r2SCAN+rVV10 run on one Cl atom on an unsupported monolayer of h-BN perforated by a six-atom, one-ring pore with 6 singly H-capped rim atoms, transition-state structure for through-plane transport finished: harmonic wavenumber of the guest with the sheet held still (highest mode) = 152 cm-1, harmonic wavenumber of the guest with the sheet held still (2nd highest mode) = 145 cm-1
r2SCAN+rVV10 run on one F atom on free-standing monolayer 1H-MoS2 with one S vacancy in the upper face, where it lands from above finished: harmonic wavenumber of the guest with the sheet held still (highest mode) = 386 cm-1, harmonic wavenumber of the guest with the sheet held still (2nd highest mode) = 330 cm-1, harmonic wavenumber of the guest with the sheet held still (3rd highest mode) = 224 cm-1